Calculated properties

LiMoF4 in P21/c
functional: r2SCAN+U
mean spins with what they induce (Mo): 3 μB

monoclinic NbVO₄ in C2/m, No. 12
functional: r2SCAN+U
mean spins with what they induce (V): 2 μB

CaAc2TcO6 in P21/c
functional: r²SCAN
mean spins with what they induce (Tc): 3 μB

tetragonal CaMg₂MnS₄ in I4/mmm, No. 139
functional: r²SCAN
mean spins with what they induce (Mn): 4.91 μB

orthorhombic Ba₂MnTe₃ in Cmcm, No. 63
functional: r²SCAN
mean spins with what they induce (Mn): 4.93 μB

AcCrUO6 in P-31c
functional: r2SCAN+U
mean spins with what they induce (Cr): 3 μB

trigonal EuMg₂Bi₂ in P3̄m1, No. 164
functional: r2SCAN+U
mean spins with what they induce (Eu): 6.98 μB

monoclinic CrON in C2/m, No. 12
functional: r²SCAN
mean spins with what they induce (Cr): 2 μB

tetragonal Tl₃Cr₂Cl₇ in I4/mmm, No. 139
functional: r²SCAN
mean spins with what they induce (Cr): 4 μB

tetragonal BaNiRuP₂ in I4̄m2, No. 119
functional: r²SCAN
mean spins with what they induce (Ni): 0.29 μB
mean spins with what they induce (Ru): 0.23 μB

FrV(SO4)2 in P-3
functional: r2SCAN+U
mean spins with what they induce (V): 2 μB

orthorhombic Sc₂PaMoO₈ in Cmmm, No. 65
functional: r²SCAN
mean spins with what they induce (Mo): 1 μB

trigonal K₃CdNi₂F₉ in P3̄m1, No. 164
functional: r2SCAN+U
mean spins with what they induce (Ni): 2 μB

CrF3 in P4/mbm
functional: r2SCAN+U
mean spins with what they induce (Cr): 3 μB

monoclinic CsCrP₂Se₂S₅ in C2, No. 5
functional: r2SCAN+rVV10
mean spins with what they induce (Cr): 3 μB

orthorhombic NbVCo in Imma, No. 74
functional: r²SCAN
mean spins with what they induce (Co): 0.75 μB

trigonal Tl₂IrF₆ in P3̄m1, No. 164
functional: r²SCAN
mean spins with what they induce (Ir): 1 μB

tetragonal Y₃Co₂Al₅ in P4/mbm, No. 127
functional: r²SCAN
remark: With all its spins parallel, the crystal lies 12 meV per spin above this order in r2SCAN, which is far less than in the model. So its spins don't follow the model, and none of these values can be relied on
mean spins with what they induce (Co): 0.51 μB

rhombohedral Mn₃PtS₈ in R3̄m, No. 166
functional: r2SCAN+rVV10
mean spins with what they induce (Mn): 3 μB

tetragonal NiRh₂Ir in I4/mmm, No. 139
functional: r²SCAN
mean spins with what they induce (Ni): 1.05 μB

rhombohedral BaMo₂(PO₄)₃ in R3̄c, No. 167
functional: r²SCAN
mean spins with what they induce (Mo): 2.5 μB

rhombohedral Mg₂Sc₃TiS₈ in R3̄m, No. 166
functional: r²SCAN
mean spins with what they induce (Ti): 1 μB

yavapaiite (KFe(SO₄)₂)
functional: r2SCAN+U
mean spins with what they induce (Fe): 5 μB

cubic In₇IrVO₈ in F4̄3m, No. 216
functional: r²SCAN
mean spins with what they induce (V): 1 μB